compound	system	functional	remark	result
BHOH* → BOH* + H* on Mo(111)	-	r2SCAN+rVV10//rev-vdW-DF2	the same calculation in rev-vdW-DF2 missed its lab check	activation energy from the adsorbed reactant 0.23 eV
Cu(CH<sub>3</sub>C(O)CHC(CH<sub>2</sub>)O)(P(CH<sub>3</sub>)<sub>3</sub>)* → Cu(P(CH<sub>3</sub>)<sub>3</sub>)* + CH<sub>3</sub>C(O)CHC(CH<sub>2</sub>)O* on the Cu(111) surface	-	r2SCAN+rVV10//rev-vdW-DF2	the same calculation in rev-vdW-DF2 missed its lab check; the top lies below the separated reactants or products	activation energy from the adsorbed reactant 0.35 eV
the reaction Ir(CH2CHCH2)(CO)* → Ir(CH2CHCH2)* + CO* on Si-terminated IrSi(011) (axes b < a < c)	-	RPBE//rev-vdW-DF2	the barrier may be too low, as DFT didn't follow the whole path	activation energy from the adsorbed reactant 0.56 eV
reaction Rh(cyclo[CH2CH2CHCHCH2CHCHCH])(EtCp)* → Rh(EtCp)* + cyclo[CH2CH2CHCHCH2CHCHCH]* on Rh(211)	-	r2SCAN+rVV10//rev-vdW-DF2	the same calculation in rev-vdW-DF2 missed its lab check; close to its periodic image, so may depend on the cell's size; the barrier may be far too high, as the path may not begin at the reactant's lowest pose; the slab's lower magnetic state isn't used	activation energy from the adsorbed reactant 0.85 eV
SiHF<sub>3</sub>* → SiF<sub>3</sub>* + H* on the Si-terminated CoSi<sub>2</sub>(111) surface	-	optB88-vdW//rev-vdW-DF2	the same calculation in rev-vdW-DF2 missed its lab check; DFT didn't follow the whole path	activation energy from the adsorbed reactant 0.59 eV; apparent activation energy relative to the gas-phase reactant 0.32 eV
SiClI<sub>2</sub>* → SiClI* + I* on the Si-terminated TaSi<sub>2</sub>(10-12) surface	-	r2SCAN+rVV10//rev-vdW-DF2	the same calculation in rev-vdW-DF2 missed its lab check	activation energy from the adsorbed reactant 0.08 eV
elementary step HCHO* + * → HCO* + H* on C54-TiSi<sub>2</sub>(111) with Si termination	-	rev-vdW-DF2	this method missed its lab check	activation energy from the adsorbed reactant 0.94 eV; apparent activation energy relative to the gas-phase reactant -0.60 eV
splitting of Ta((CH<sub>3</sub>)<sub>3</sub>CNH)(NH<sub>2</sub>) into Ta(NH<sub>2</sub>) and (CH<sub>3</sub>)<sub>3</sub>CNH (all species adsorbed) on nitrogen-terminated epsilon-TaN(10-11)	-	optB88-vdW//rev-vdW-DF2	the same calculation in rev-vdW-DF2 missed its lab check	activation energy from the adsorbed reactant 0.67 eV
the reaction cyclo[C(CHC)CCHCHCCH(O)]* → CCHCHCC(CHC)CHO* on Ru(10-15)	-	rev-vdW-DF2	this method missed its lab check	activation energy from the adsorbed reactant 1.07 eV
SiHF* → SiH* + F* on the Si-terminated tetragonal MoSi<sub>2</sub>(112) surface	-	rev-vdW-DF2	this method missed its lab check; the surface itself rearranges	activation energy from the adsorbed reactant 0.52 eV
reaction Ta((CH3)3CN)(N(CH3)2)3* → Ta((CH3)3CN)(N(CH3)2)2* + N(CH3)2* on Al-terminated Al3Ta(110)	-	RPBE//rev-vdW-DF2	the reactant is unbound in this method, so this means little	activation energy from the adsorbed reactant 0.45 eV
CH<sub>2</sub>NHCHC* → CHNHCHC* + H* on Ni(111)	-	optB88-vdW//rev-vdW-DF2	the same calculation in rev-vdW-DF2 missed its lab check	activation energy from the adsorbed reactant 0.53 eV
reaction cyclo[CH(SiCl2)CHCHCHCH]* → cyclo[CH(SiCl)CHCHCHCH]* + Cl* on Ni/Si-terminated NiSi(010) (axes b < a < c)	-	rev-vdW-DF2	this method missed its lab check; the saddle has no imaginary mode on a rigid slab	activation energy from the adsorbed reactant 0.32 eV
the reaction CH3CCH* → CH3CC* + H* on Al/Ir-terminated IrAl(110)	-	r2SCAN+rVV10//rev-vdW-DF2	the same calculation in rev-vdW-DF2 missed its lab check	activation energy from the adsorbed reactant 1.60 eV; apparent activation energy relative to the gas-phase reactant -1.42 eV
reaction Al(acac)(CH3)* → Al(CH3)* + acac* on Al-terminated θ-CuAl2(001)	acac: acetylacetonate	r2SCAN+rVV10//rev-vdW-DF2	the same calculation in rev-vdW-DF2 missed its lab check; the surface itself rearranges	activation energy from the adsorbed reactant 1.28 eV
elementary step Al(CH<sub>3</sub>)<sub>2</sub>Cl* → Al(CH<sub>3</sub>)<sub>2</sub>* + Cl* over Al/Ni-terminated NiAl(110) with 12.8 Al adatoms per nm²	surface cell area 0.94 nm²	rev-vdW-DF2	this method missed its lab check on clean surfaces' barriers; further bonds break past the saddle	activation energy from the adsorbed reactant 0.34 eV; apparent activation energy relative to the gas-phase reactant -0.86 eV; difference in gas-referenced transition-state energy between the covered and clean surfaces (covered − clean) 0.10 eV
reaction Si(CH3)(OC(CH3)(CHC(CH3)(O)))* → acac* + SiCH3* on Ir(111)	acac: acetylacetonate	r2SCAN+rVV10//rev-vdW-DF2	the same calculation in rev-vdW-DF2 missed its lab check	activation energy from the adsorbed reactant 0.64 eV
SiHN(CH<sub>3</sub>)<sub>2</sub>* → N(CH<sub>3</sub>)<sub>2</sub>* + SiH* on Si-terminated tetragonal WSi<sub>2</sub>(112)	-	optB88-vdW//rev-vdW-DF2	the same calculation in rev-vdW-DF2 missed its lab check; the surface itself rearranges	activation energy from the adsorbed reactant 0.06 eV
W(OH)(a) → W(a) + OH(a) on the (110) face of tungsten	-	r2SCAN+rVV10//rev-vdW-DF2	the same calculation in rev-vdW-DF2 missed its lab check	activation energy from the adsorbed reactant 0.98 eV
MoO(NH<sub>2</sub>)Cl<sub>3</sub>* dissociation to MoOCl<sub>3</sub>* + NH<sub>2</sub>* on β-Mo<sub>2</sub>N(001) (Mo/N termination)	-	optB88-vdW//rev-vdW-DF2	the same calculation in rev-vdW-DF2 missed its lab check	activation energy from the adsorbed reactant 0.85 eV